MACE-MPA-0+D3(BJ) (machine-learned potential) gives In$_{4}$SSe$_{3}$ (space group P3m1) a formation energy of -0.52 eV/atom.
WC gives NaGe2 (space group P-3m1) a formation energy of -0.05 eV/atom.
PBEsol gives Ge$_{2}$NiPd (space group Pmn2$_{1}$) (-1.2% biaxial strain in the (001) plane) a longest distance from Ge to its first shell of neighbours of 2.850 Å and a strain normal to the (001) plane of 1.472 %.
PW91 gives Hf$_{3}$InN$_{4}$ (space group Pm$\bar{3}$m) a density of states within about 0.2 eV of the Fermi level of 0.276 states/eV per atom.
rev-vdW-DF2 gives HfO$_{4}$Ti (space group P$\bar{4}$2$_{1}$m) (-0.5% uniaxial strain along [100]) a volume of 11.4 Å³/atom.
PBEsol predicts that GaIn$_{3}$N$_{4}$ (space group Pm) (+3% uniaxial strain along [010]) (remark: doubtful: the gap is so narrow that the bands may be crossed or inverted) has a calculated smallest direct gap of 0.076 eV.
PBE predicts that CuAg2Sn (space group Fm-3m) has a density of states within about 0.2 eV of the Fermi level of 0.224 states/eV per atom, a mean Fermi velocity of 11.59 10⁵ m/s, an elastic constant C11 of 74.62 GPa, an elastic constant C12 of 85.64 GPa, an elastic constant C44 of 32.74 GPa and a Drude plasma energy (mean over directions) of 6.587 eV.
r²SCAN gives CoCu$_{3}$Ti$_{2}$W$_{2}$ (space group I4mm) a calculated band gap of 0.00 eV.
GLLB-SC gives Cs$_{2}$Te$_{3}$ (space group Cmc2$_{1}$) a hole mass (harmonic mean over directions) of 1.416 m_e.
LDA gives N$_{3}$Sc$_{2}$Y (space group P$\bar{3}$m1) a volume of 11.9 Å³/atom.
PET-OMat-S (machine-learned potential) gives ZrTa5C6 (space group P-3m1) (-1% biaxial strain in the (0001) plane) a volume of 11.3 Å³/atom.
PBEsol predicts that Hf$_{2}$IrSi$_{4}$Ti (space group Pm) (-0.75% uniaxial strain along [010]) has a calculated band gap of 0.00 eV.
PET-OMat-S (machine-learned potential) predicts that B$_{6}$Ni$_{20}$Sn$_{3}$ (space group Fm$\bar{3}$m) (-3% uniaxial strain along [111]) has an energy relative to the unstrained cell of 6.644 meV/atom and a uniaxial stress, positive in tension of -6.882 GPa.
PBEsol gives Pb2ZrSnO6 (space group P4/mmm) (at 16 GPa) (remark: doubtful) an electron effective mass of 0.26 m_e.
PBEsol predicts that HLiO$_{10}$P$_{3}$Ta (space group C2) has a density of 3.287 g/cm³, a mean distance to the nearest neighbour of 1.543 Å, a lattice constant a of 8.672 Å, a lattice constant b of 9.890 Å, a lattice constant c of 6.325 Å and a β of the conventional cell of 124.6 °.
LDA predicts that CoH$_{3}$Zr (space group Cmcm) (remark: doubtful) has a magnetic moment of 0.01 μB/atom.
r²SCAN gives Ge$_{2}$Ni$_{3}$Pt$_{3}$Si (space group Pm) (-3% biaxial strain in the (001) plane) a density of states within about 0.2 eV of the Fermi level of 0.239 states/eV per atom.
HSEsol predicts that MgZn5S3Se3 (space group Pm) has a calculated band gap of 2.68 eV.
PET-OMat-S (machine-learned potential) predicts that HgS$_{2}$Zn (space group P3m1) has a lowest optical phonon at the zone centre (negative if imaginary) of 44.48 cm⁻¹.
r²SCAN predicts that Cd$_{2}$MgSeTe$_{2}$ (space group P3m1) (+2% biaxial strain in the (0001) plane) has a calculated band gap of 0.95 eV.
r²SCAN predicts that KNaBeF4 (space group P63) has a lattice constant a of 5.286 Å, a lattice constant c of 8.691 Å, a density of 2.323 g/cm³ and a mean distance to the nearest neighbour of 1.798 Å.
LDA predicts that C$_{3}$Ge$_{2}$ (space group R3m) (at 6 GPa) has a volume of 10.2 Å³/atom.
r²SCAN predicts that TaSi3C4 (space group Cm) has a density of states within about 0.2 eV of the Fermi level of 0.278 states/eV per atom.
PBE gives LuMnGe (space group Pnma) a volume of 18.3 Å³/atom.